trigonal Hf₃TaAl₂C₂ (P3m1) by r²SCAN -> average volume per atom 15.9 Å3/atom
hexagonal CoZn₃ (P6₃/mmc) by r²SCAN -> average volume per atom 12.8 Å3/atom
Ca6Ag3N (P21/c) by r²SCAN -> average volume per atom 26.9 Å3/atom
orthorhombic MgMn₂Se₃ (Immm) by r²SCAN -> average volume per atom 20.2 Å3/atom